First-principles data

fcc Al Σ7 (321)[-111] symmetrical tilt boundary containing Bi, one segregated atom for every 1.19 nm² of boundary; r2SCAN meta-GGA (remark: not checked against measurements); surface segregation energy from a substitutional site in bulk Al, solute at its most stable site on either fracture surface (negative if bound) -2.63 eV
amorphous In-Zn mixed oxide with a molar In-to-Zn ratio of 1:5, Zn atom (neighbours O at 1.97, 1.98 and 1.98 Å; nearest metal Zn at 2.79 Å; 1.88 Å from the defect) at an O vacancy (charge +1; the missing O was bonded to 4 Zn; nearest metals Zn at 1.9 Å, Zn at 1.9 Å, Zn at 2.0 Å, Zn at 2.1 Å and Zn at 3.5 Å); r2SCAN meta-GGA (remark: a learned potential made the glass; it may ionize in a larger cell; this form is never the stable one in HSE06); atomic s spin population ρs in the PAW sphere 0.038 electrons; p-projected spin density integrated over the atomic PAW sphere 0.033 electrons; local d spin magnetization in the PAW sphere 0.005 electrons
surface reaction cyclo[CH2CH2CH2CH2CH](ads) → cyclo[CH2CH2CH2CHCH](ads) + H(ads) on IrSi(011) (Si termination, b < a < c setting); harmonic transition-state theory on rev-vdW-DF2 (remark: this method missed its lab check on barriers); log10 of the forward rate coefficient in s⁻¹ at 200 °C 3.8; log10 of the forward rate coefficient in s⁻¹ at 300 °C 5.4; log10 of the forward rate coefficient in s⁻¹ at 400 °C 6.5; log10 of the backward rate constant in site⁻¹ s⁻¹ at 300 °C and unit coverages 8.2
restructured amorphous Al2O3 bearing OH groups, of which 3.6 per nm² have been replaced with fluorine, periodic surface cell, 1.11 nm² in area; r2SCAN+rVV10 (remark: a rebuilt layer, which a real surface needn't reach; one patch of a glass that a learned potential made); pre-modification mean Bader charge of surface Al that becomes bonded to 2 added F 2.58 e; mean net atomic charge (Bader) after modification, surface Al with 2 added F neighbors 2.61 e; initial mean bond distance to back-bonded O neighbors, intact bonds, for surface Al that takes up 2 added F 1.777 angstrom; mean interatomic distance along intact Al–O back bonds in the modified surface, for surface Al binding 2 added F 1.805 angstrom